Calculated properties

| Crystal | Symmetry | Case | Method | Remark | Result |
|---|---|---|---|---|---|
| first transition state in the aqueous oxidation of the Si-Sn bond of SiH2(OH)-SnH3 (a cluster model of SiGeSn) by peracetic acid | - | 3 further explicit waters, etchant at 1 mol/L, multistep oxidation; at this point: Si-O forms and 2 H transfers | ωB97M-V/SMD//B3LYP-D4 | - | Wiberg bond index of the Si–Sn bond to the leaving group 0.87; IAO atomic charge at the Si centre 0.87 e; IAO charge q(Sn) of the leaving atom 0.40 e; Wiberg bond index of the forming Si–O bond 0.37 |
| a-In–Ga–Zn–O with cation ratio In:Ga:Zn = 4:1:1 | - | O atom (neighbours Ga at 1.90 Å (which has 5 O), In at 2.12 Å (5 O), In at 2.17 Å (5 O), In at 2.35 Å (5 O); 3.16 Å from the defect) at an O vacancy (charge +2; the missing O was bonded to 2 In and 2 Zn; nearest metals In at 2.0 Å, Zn at 2.4 Å, In at 2.7 Å, Zn at 2.8 Å and In at 3.4 Å) | HSE06 on r2SCAN geometries | such values missed their lab check; a learned potential made the glass; includes a lasting rearrangement of the glass | ¹⁷O quadrupolar coupling constant C_Q 2.71 MHz; quadrupolar asymmetry 0.37 |
| clean ruthenium (0001) versus OH-terminated amorphous SiO₂ (4.1 OH/nm²) | - | initial uptake of (1,3-cyclohexadiene)(p-cymene)ruthenium with no inhibitor, precursor at 10 Pa | transition-state theory on r2SCAN+rVV10 (no better than guessing on published processes) | this method missed its lab check on sticking probabilities; first steps on ideal surfaces, not a film's selectivity; one patch of a glass that a learned potential made; the limits are for a further step that takes 1 s or no time; the slab has a lower form; this approach missed its lab check on selectivity; uptake on Ru(0001) may be too high; uptake on SiO2 may be too low | lower bound on log10 of the ratio of uptake rates, Ru(0001) to SiO₂, at 150 °C 1.3; lower bound on log10 of the ratio of uptake rates, Ru(0001) to SiO₂, at 250 °C 2.3; lower bound on log10 of the ratio of uptake rates, Ru(0001) to SiO₂, at 350 °C 3.1; maximum log10 ratio of uptake rates, Ru(0001) over SiO₂, at 150 °C (upper bound) 7.1; maximum log10 ratio of uptake rates, Ru(0001) over SiO₂, at 250 °C (upper bound) 9.6; maximum log10 ratio of uptake rates, Ru(0001) over SiO₂, at 350 °C (upper bound) 11.3 |
| cubic rhodium aluminide (100) | Pm3̄m | outer planes as cut: Rh/Al/Rh/Al at depths of 0.0/1.5/3.0/4.5 Å | RPBE//rev-vdW-DF2 | not checked against measurements | electron work function 4.2 eV |
| C49 HfSi2 | Cmcm | r2SCAN structure, axes c < a < b | DFT-r2SCAN | - | ballistic-limit conductance per cross-sectional area, current crossing the (111) plane 0.376 ×10¹⁵ S/m² |
| YAG (yttrium aluminium garnet) | Ia3̄d | Mo_Al defect, on the 16a site with 6 O neighbours at a mean 1.92 Å | r2SCAN with HSE06 band edges | such peaks were too low in GaN | photoluminescence peak energy for radiative recombination of a conduction-band electron with the defect in charge state +2 2.59 eV |
| IrF₆* + Si* → IrF₅* + SiF* on Ir(211) | - | - | rev-vdW-DF2 | this method missed its lab check | activation barrier from reactants adsorbed at infinite separation 0.32 eV |
| wurtzite GaN with 12.5% Mg and 12.5% Ti on the cation sublattice | - | stress-free, one quasi-random Ga36Mg6Ti6N48 cell, uniform polarization reversal through the layered hexagonal structure | DFT-PBEsol | not checked against measurements | ΔE_sw (switching barrier) 274.2 meV per formula unit; end-point energy difference of the switching path (final minus initial) at fixed dopant arrangement -0.6 meV per formula unit; c-axis spontaneous polarization, half the polarization change on switching 128.7 μC/cm2 |
| cubic strontium | Im3̄m | r2SCAN structure | DFT-HSE06 | - | Fermi velocity averaged over the Fermi surface 4.40 ×10⁵ m/s |
| zincblende carborundum | - | V_C–V_Si pair, 3C polytype, charge +1, spin 3/2, about C3v symmetry, nucleus: Si with 4 C at 1.85 to 1.89 Å, 1.85 Å from the atom with the most spin, mean of 3 alike | DD-PBE0 on HSE06 geometries | a state with opposed spins is lower; not HSE06's ground state | ∫(ρ↑ − ρ↓) dV over the atom's Voronoi cell 0.011 electrons |
| diamond cubic elemental silicon | - | W_Si defect, charge 0, spin 1, about Td symmetry, nucleus: Si with 3 Si at 2.36 Å and 1 W at 2.45 Å, 2.45 Å from the atom with the most spin, mean of 4 alike | r2SCAN on HSE06 geometries | - | ∫(ρ↑ − ρ↓) dV over the atom's Voronoi cell 0.028 electrons |
| rearranged hydroxylated (OH-terminated) hexagonal La₂O₃(0001) surface at an adsorbed HCl coverage of 1.7 nm⁻² | - | reaction HCl(g) → HCl(surface, split or whole), 1.20 nm² cell | r2SCAN+rVV10 | not checked against measurements; a rebuilt layer, which a real surface needn't reach | average reaction energy from zero to this coverage -2.37 eV; mean energy change of the reaction on going from 0.8 nm⁻² to this coverage -2.26 eV |
| hydroxylated m-ZrO₂(1̄11) at a bridging OH coverage of 4.5 nm⁻² | - | C atom (bonded to 3 H and C) of intact adsorbed acetic acid, coverage 0.75 per nm² | PBEsol ΔSCF on r2SCAN+rVV10 geometries | its lab check passed, but had no case like this; at best metastable, as a reacted form is lower; a bond of the surface opens | C 1s core-level binding energy (CLBE, from the surface's pre-adsorption vacuum level, aligned to one measured peak) 290.22 eV |
| 2H-tungsten(IV) selenide | - | Nb_W defect, 2H polytype, at the measured lattice, charge -1, atom: Se with 2 W at 2.53 Å and 1 Nb at 2.56 Å, 2.6 Å from the defect | r2SCAN ΔSCF | such values missed their lab check, which had only other elements | Se 3d core-level shift relative to the perfect crystal -0.65 eV; initial-state contribution to the Se 3d core-level shift relative to the perfect crystal -0.64 eV; final-state relaxation contribution to the Se 3d BE shift from the perfect-lattice value -0.01 eV |
| SiO2 on Si0.75Ge0.25(110) strained to Si | - | Ge atom (bonded to 3 Si at 2.39 to 2.41 Å and 1 Ge at 2.41 Å; 2.9 Å into the Si0.75Ge0.25 from the interface) in a stack | r2SCAN ΔSCF on HSE06 geometries | atoms' shifts narrowly missed their lab check; one small model of the interface | Ge 2p core-level shift with respect to the mean binding energy in the Si₀.₇₅Ge₀.₂₅ interior 0.00 eV |
| cubic wolfram | Pm3̄n | O at a vacancy trap site, the lowest of the inequivalent W sites, O next to 4 W, including the vacancy's formation, O taken from H2O with release of H2 | r2SCAN+rVV10 on rescaled r2SCAN geometries | not checked against measurements | solution energy without ZPE correction 4.16 eV; heat of solution with the ZPE correction calculated in r2SCAN 3.93 eV |
| CH₃N(CH₃)CH₂CN(CH₂)CH₃/NiSi₂(111) (Si-terminated) | - | - | RPBE//rev-vdW-DF2 | the same calculation in rev-vdW-DF2 missed its lab check | reaction energy to form it from the gases CH₄, NH₃ and H₂ 8.39 eV |
| cubic rocksalt (B1) GaN with magnesium and silicon substituting 8.33% and 8.33% of the cations, respectively | - | stress-free, one quasi-random Ga40Mg4Si4N48 cell | r2SCAN+rVV10 | not checked against measurements | unit-cell parameter a 4.193 angstrom |
| bare Rh(111) | - | Mo atom (bonded to 6 F, and to Rh of the surface) of intact adsorbed MoF6, coverage 1.01 per nm² | r2SCAN ΔSCF on r2SCAN+rVV10 geometries | its lab check passed, but had no case like this; its calibration, in a metal, may not carry over; less sure for a transition metal in a compound | Mo 3d5/2 binding energy (referenced to the Fermi level, calibrated to one measured line) 230.87 eV |
| interstitial H in amorphous In-Ga-Zn-O with an In:Ga:Zn atomic ratio of 5:1:3 | - | charge -1, as a hydroxyl whose O is bonded to Zn at 2.02 Å, In at 2.30 Å, In at 2.55 Å, with the next O 2.15 Å from H | DFT-r2SCAN | a learned potential made the glass; this method's wavenumbers just missed their lab check | harmonic vibrational frequency of the O-H stretch 3587 1/cm; r(O–H) 0.975 angstrom; QTAIM charge of H 0.59 e |
| Mo–O bond-breaking reaction with two HF in aqueous etching of MoO₃, modeled by the MoO₂(OH)-OMoO₂OH cluster | - | 3 further explicit waters, etchant at 1 mol/L, its parts already together, a path on which the metal first binds the new group | ωB97M-V/C-PCM//B3LYP-D4 | this method missed its lab check; includes the metal's uptake of water; the metal may hold too few waters; forms with a further bridge, which can be much lower, were left out | Gibbs free energy of the third intermediate (bond intact, new non-water ligand on the metal) relative to the separated reactants at 25 °C -39.5 kJ mol⁻¹; Gibbs free energy of the product complex relative to the separated reactants at 25 °C 4.7 kJ mol⁻¹ |
| amorphous InGaZnO₄ | - | Zn atom (with a share of the trapped electrons; neighbours O at 1.96, 2.00 and 2.18 Å; nearest metal Zn at 2.55 Å; 4.4 Å from the defect) at an O vacancy holding one H (charge -1; as H on metal; the missing O was bonded to 1 In, 2 Ga and 1 Zn; nearest metals Ga at 1.8 Å, Ga at 2.1 Å, In at 2.3 Å, Zn at 2.4 Å and In at 3.7 Å) | DFT-r2SCAN | such values missed their lab check; a learned potential made the glass; metals trap two of the electrons, and in HSE06 such forms are almost never as stable as charge +1 | electric quadrupole interaction constant C_Q(⁶⁷Zn) -19.6 MHz; quadrupolar asymmetry 0.58 |
| gas-phase dissociative ionization e⁻ + AcOMe → CH3CO⁺ + OCH3 + 2 e⁻ | - | parent molecule: methyl acetate | ωB97M-V//ωB97X-D3(BJ) | - | thermochemical threshold at 0 K 11.12 eV |
| a-In–Ga–Zn–O with cation ratio In:Ga:Zn = 4:2:3 | - | Zn atom (bonded to 4 O; 3.43 Å from the defect) at interstitial H (charge -1; as a hydroxyl; nearest metals Zn at 2.7 Å, Ga at 2.7 Å, Zn at 2.7 Å, In at 2.8 Å and In at 3.0 Å) | HSE06 on r2SCAN geometries | such values missed their lab check; a learned potential made the glass; metals trap two of the electrons, and in HSE06 such forms are almost never as stable as charge +1; includes a lasting rearrangement of the glass | electric quadrupole interaction constant C_Q(⁶⁷Zn) 16.6 MHz |
| clean Cu(111) surface | - | surface Cu atom (bonded to 9 Cu, and to Zr of the adsorbate; 0.3 Å below the adsorbate-free surface's top heavy atom) beside intact adsorbed ZrI4, coverage 1.14 per nm² | r2SCAN+rVV10 | - | minimum Cu–Cu bond length 2.36 angstrom; Cu-Cu bond length (max) 2.54 angstrom; interatomic distance of the Cu-Zr bond (substrate to adsorbate) 2.40 angstrom |
| the gas-phase reaction Ga(NMe2)2(OH) → Ga(NMe2)(OH) + NMe2 | - | - | ωB97M(2)//PBE0-D3(BJ) | not checked against measurements | bond dissociation energy at 298 K (as an enthalpy) 307.0 kJ mol⁻¹ |
| a-In–Ga–Zn–O with cation ratio In:Ga:Zn = 1:1:4 | - | O atom (bonded to 1 In and 3 Zn at 1.96 to 2.19 Å), defect-free, quenched sample 3 | r2SCAN with semicore states | such values missed their lab check; a learned potential made the glass | ¹⁷O quadrupolar coupling constant C_Q -2.82 MHz |
| c-indium sesquioxide | - | Cu_In defect, charge +1, spin 3/2, on the In site with 6 O at a mean 2.18 Å, about C1 symmetry, nucleus: Cu with 6 O at 1.99 to 2.08 Å, part of the defect and with the most spin | PBEsol on HSE06 geometries | transition-metal guests' couplings missed their lab check; the ground state is unsure; not a gapped ground state in this method; much of the isotropic part may be the PAW potential's error; the orbital term is left out, and may be large | A_iso(⁶³Cu) -131 MHz |
| wurtzite AlN with La replacing Al at the 180° domain wall on (101̄0) | - | the zigzag inversion boundary IDB*, charge 0, one defect per 93 Å² of wall | r2SCAN on r2SCAN+rVV10 geometries | not checked against measurements; a deeper place may be missing | binding energy between defect and domain wall, E_b > 0 for attraction 0.055 eV |
| SiO₂ (amorphous, OH coverage 4.1 nm⁻²) | - | reaction O-H* + SiH(NMe2)3 → O-Si(NMe2)3* + H2 (first ligand exchange), 1.45 nm² cell | transition-state theory on rev-vdW-DF2//r2SCAN+rVV10 | r2SCAN+rVV10 missed its lab check on barriers; one patch of a glass that a learned potential made | base-10 logarithm of the forward reaction rate constant (s⁻¹) from the adsorbed complex at 100 °C -8.2; base-10 logarithm of the forward reaction rate constant (s⁻¹) from the adsorbed complex at 200 °C -3.6; base-10 logarithm of the forward reaction rate constant (s⁻¹) from the adsorbed complex at 300 °C -0.6; base-10 logarithm of the forward reaction rate constant (s⁻¹) from the adsorbed complex at 400 °C 1.5 |
| Al₀.₂₅Ga₀.₇₅N grown pseudomorphically on GaN(0001) | - | Ga atom (bonded to 4 N at 1.89 to 2.32 Å and 1 H at 1.94 Å; bonded to the added H; 6.0 Å into the Al0.25Ga0.75N from the interface at the Ga face (0001) of GaN) at interstitial H (charge +1; 4.9 Å into the Al0.25Ga0.75N from the interface at the N face (000-1) of GaN) in a stack | r2SCAN ΔSCF on HSE06 geometries | atoms' shifts narrowly missed their lab check; one small model of the interface; the alloy is an ordered stand-in | defect-induced shift in the Ga 2p binding energy of the same atom 1.07 eV |
| a-Ga-Zn-O (cation ratio Ga:Zn = 1:1) | - | Ga atom (bonded to 4 O; 2.98 Å from the defect) at interstitial H (charge -1; as H on metal; nearest metals Ga at 1.6 Å, Zn at 2.4 Å, Ga at 3.0 Å, Ga at 3.2 Å and Zn at 3.3 Å) | HSE06 on r2SCAN geometries | such values missed their lab check; a learned potential made the glass; usually not the lowest form at this charge | ⁷¹Ga quadrupole coupling constant (C_Q) 21.5 MHz |